{"formula": "intermetallic Cu4Zn4Ga", "sg": "I4/mmm", "xc": "r²SCAN", "stiffness coefficient c11 [GPa]": 209, "stiffness coefficient c12 [GPa]": 61.9, "stiffness coefficient c13 [GPa]": 106, "stiffness coefficient c33 [GPa]": 164, "stiffness coefficient c44 [GPa]": 72.1, "stiffness coefficient c66 [GPa]": 15.8}
{"formula": "intermetallic La3Rh", "sg": "Pnma", "xc": "r²SCAN", "stiffness coefficient c11 [GPa]": 72.2, "stiffness coefficient c12 [GPa]": 20.4, "stiffness coefficient c13 [GPa]": 29.0, "stiffness coefficient c22 [GPa]": 50.1, "stiffness coefficient c23 [GPa]": 24.1, "stiffness coefficient c33 [GPa]": 49.8}
{"formula": "Pb3Fe2(PO4)4", "sg": "P21/c", "xc": "r2SCAN+U", "stiffness coefficient c11 [GPa]": 130, "stiffness coefficient c12 [GPa]": 63.2, "stiffness coefficient c13 [GPa]": 51.9, "stiffness coefficient c22 [GPa]": 136, "stiffness coefficient c23 [GPa]": 54.3, "stiffness coefficient c33 [GPa]": 136}
{"formula": "InAlI4 (indium aluminum iodide)", "sg": "P21/m", "xc": "r2SCAN+rVV10", "stiffness coefficient c46 [GPa]": -0.5}
{"formula": "ErWO4Cl", "sg": "C2/m", "xc": "r²SCAN", "remark": "elastically unstable", "stiffness coefficient c11 [GPa]": 163, "stiffness coefficient c12 [GPa]": 46.3, "stiffness coefficient c13 [GPa]": 70.5, "stiffness coefficient c22 [GPa]": 170, "stiffness coefficient c23 [GPa]": 26.8, "stiffness coefficient c33 [GPa]": 125}
{"formula": "BaTe2F10", "sg": "C2/c", "xc": "r2SCAN+rVV10", "stiffness coefficient c44 [GPa]": 24.3, "stiffness coefficient c55 [GPa]": 20.5, "stiffness coefficient c66 [GPa]": 11.6, "stiffness coefficient c15 [GPa]": -5.4, "stiffness coefficient c25 [GPa]": -0.3, "stiffness coefficient c35 [GPa]": 9.1}
{"formula": "CuMn2V3(PO4)6", "sg": "P1", "xc": "r2SCAN+U", "stiffness coefficient c24 [GPa]": 16.5, "stiffness coefficient c25 [GPa]": 7.0, "stiffness coefficient c26 [GPa]": 12.8, "stiffness coefficient c34 [GPa]": 0.6, "stiffness coefficient c35 [GPa]": -15.5, "stiffness coefficient c36 [GPa]": -3.1}
{"formula": "Sc12C5N", "sg": "C2/m", "xc": "r²SCAN", "stiffness coefficient c46 [GPa]": -11.9}